Calculated properties

formula; system; method; remark; result
isolated neutral Sc–Pt atom pair; lowest state identified, spin-unrestricted SCF; scalar-relativistic ωB97M-V; unlike r2SCAN's; net number of unpaired electrons at 0.45 Å 3
isolated neutral Zn–W atom pair; lowest state identified, spin-unrestricted SCF; scalar-relativistic r²SCAN; -; "net number of unpaired electrons at 0.8 Å 2; net number of unpaired electrons at 0.9 Å 2; net number of unpaired electrons at 1 Å 2; net number of unpaired electrons at 1.1 Å 2; net number of unpaired electrons at 1.2 Å 2; net number of unpaired electrons at 1.3 Å 4"
an isolated pair of neutral Co and Ta atoms; lowest electronic state found, spin-unrestricted; scalar-relativistic PBE0; unlike r2SCAN's; "net number of unpaired electrons at 0.7 Å 2; net number of unpaired electrons at 1.2 Å 2"
isolated neutral Ni–Ag atom pair; lowest state identified, spin-unrestricted SCF; scalar-relativistic r²SCAN; -; "net number of unpaired electrons at 1.3 Å 1; net number of unpaired electrons at 1.4 Å 1; net number of unpaired electrons at 1.5 Å 1; net number of unpaired electrons at 1.6 Å 1; net number of unpaired electrons at 1.8 Å 1; net number of unpaired electrons at 2 Å 1"
an isolated pair of neutral Mg and V atoms; lowest electronic state found, spin-unrestricted; scalar-relativistic Hartree-Fock; unlike r2SCAN's; "net number of unpaired electrons at 0.5 Å 3; net number of unpaired electrons at 0.6 Å 3; net number of unpaired electrons at 0.7 Å 3; net number of unpaired electrons at 0.9 Å 5"
isolated neutral Be–K atom pair; lowest state identified, spin-unrestricted SCF; scalar-relativistic ωB97M-V; unlike r2SCAN's; "net number of unpaired electrons at 0.7 Å 1; net number of unpaired electrons at 1.1 Å 1; net number of unpaired electrons at 1.2 Å 1; net number of unpaired electrons at 1.3 Å 1; net number of unpaired electrons at 1.4 Å 1; net number of unpaired electrons at 1.5 Å 1"
isolated neutral Be–Na atom pair; lowest state identified, spin-unrestricted SCF; scalar-relativistic ωB97M-V; unlike r2SCAN's; "net number of unpaired electrons at 0.125 Å 1; net number of unpaired electrons at 0.15 Å 1"
an isolated pair of neutral B and F atoms; lowest electronic state found, spin-unrestricted; scalar-relativistic r²SCAN; -; "net number of unpaired electrons at 0.25 Å 2; net number of unpaired electrons at 0.3 Å 2; net number of unpaired electrons at 0.35 Å 2; net number of unpaired electrons at 0.45 Å 0.00; net number of unpaired electrons at 0.5 Å 0.00; net number of unpaired electrons at 0.6 Å 0.00"
isolated neutral Ne–V atom pair; lowest state identified, spin-unrestricted SCF; scalar-relativistic ωB97M-V; unlike r2SCAN's; "net number of unpaired electrons at 1.3 Å 3; net number of unpaired electrons at 1.4 Å 3; net number of unpaired electrons at 1.5 Å 3; net number of unpaired electrons at 1.6 Å 3; net number of unpaired electrons at 1.8 Å 3; net number of unpaired electrons at 2 Å 3"
isolated neutral Sr–Rh atom pair; lowest state identified, spin-unrestricted SCF; scalar-relativistic LDA; unlike r2SCAN's; net number of unpaired electrons at 0.4 Å 3
isolated V⁰–V⁰ atom pair; lowest state identified, spin-unrestricted SCF; scalar-relativistic r²SCAN; -; "net number of unpaired electrons at 0.25 Å 2; net number of unpaired electrons at 0.3 Å 2; net number of unpaired electrons at 0.35 Å 2; net number of unpaired electrons at 0.4 Å 2; net number of unpaired electrons at 0.45 Å 2; net number of unpaired electrons at 0.5 Å 2"
isolated neutral V–Ag atom pair; lowest state identified, spin-unrestricted SCF; scalar-relativistic MP2; unlike r2SCAN's; net number of unpaired electrons at 0.6 Å 4
isolated neutral Mg–P atom pair; lowest state identified, spin-unrestricted SCF; scalar-relativistic MP2; unlike r2SCAN's; net number of unpaired electrons at 0.15 Å 1
an isolated pair of neutral N and Xe atoms; lowest electronic state found, spin-unrestricted; scalar-relativistic Hartree-Fock; unlike r2SCAN's; net number of unpaired electrons at 2 Å 3
isolated neutral Cl–Kr atom pair; lowest state identified, spin-unrestricted SCF; scalar-relativistic r²SCAN; -; "net number of unpaired electrons at 0.2 Å 1; net number of unpaired electrons at 0.25 Å 1; net number of unpaired electrons at 0.3 Å 1; net number of unpaired electrons at 0.35 Å 1; net number of unpaired electrons at 0.4 Å 1; net number of unpaired electrons at 0.45 Å 1"
isolated neutral Si–Ta atom pair; lowest state identified, spin-unrestricted SCF; scalar-relativistic r²SCAN; -; "net number of unpaired electrons at 1.2 Å 3; net number of unpaired electrons at 1.3 Å 3; net number of unpaired electrons at 1.4 Å 3; net number of unpaired electrons at 1.5 Å 3; net number of unpaired electrons at 1.6 Å 3; net number of unpaired electrons at 1.8 Å 3"
isolated neutral Mg–Se atom pair; lowest state identified, spin-unrestricted SCF; scalar-relativistic CCSD(T); unlike r2SCAN's; net number of unpaired electrons at 0.3 Å 0.00
isolated neutral Ca–Tl atom pair; lowest state identified, spin-unrestricted SCF; scalar-relativistic r²SCAN; spin-contaminated, so the true ground state's may differ; net number of unpaired electrons at 2.8 Å 1
isolated neutral Ge–Se atom pair; lowest state identified, spin-unrestricted SCF; scalar-relativistic r²SCAN; -; net number of unpaired electrons at 2 Å 0.00
isolated neutral Ca–Ni atom pair; lowest state identified, spin-unrestricted SCF; scalar-relativistic r²SCAN; -; "net number of unpaired electrons at 0.5 Å 2; net number of unpaired electrons at 0.6 Å 0.00; net number of unpaired electrons at 0.7 Å 0.00; net number of unpaired electrons at 0.8 Å 0.00; net number of unpaired electrons at 0.9 Å 0.00; net number of unpaired electrons at 1 Å 0.00"
isolated neutral W–Hg atom pair; lowest state identified, spin-unrestricted SCF; scalar-relativistic Hartree-Fock; unlike r2SCAN's; "net number of unpaired electrons at 0.6 Å 4; net number of unpaired electrons at 0.7 Å 4; net number of unpaired electrons at 1.5 Å 6; net number of unpaired electrons at 1.6 Å 6; net number of unpaired electrons at 1.8 Å 6"
isolated neutral Na–Mo atom pair; lowest state identified, spin-unrestricted SCF; scalar-relativistic r²SCAN; -; "net number of unpaired electrons at 0.2 Å 3; net number of unpaired electrons at 0.25 Å 3; net number of unpaired electrons at 0.3 Å 1; net number of unpaired electrons at 0.35 Å 1; net number of unpaired electrons at 0.4 Å 3; net number of unpaired electrons at 0.45 Å 3"
isolated neutral Li–Mg atom pair; lowest state identified, spin-unrestricted SCF; scalar-relativistic CCSD(T); unlike r2SCAN's; "net number of unpaired electrons at 0.1 Å 1; net number of unpaired electrons at 0.125 Å 1; net number of unpaired electrons at 0.15 Å 1"
isolated neutral F–Tl atom pair; lowest state identified, spin-unrestricted SCF; scalar-relativistic r²SCAN; -; "net number of unpaired electrons at 0.6 Å 2; net number of unpaired electrons at 0.7 Å 2; net number of unpaired electrons at 0.8 Å 2; net number of unpaired electrons at 0.9 Å 2; net number of unpaired electrons at 1 Å 2; net number of unpaired electrons at 1.1 Å 2"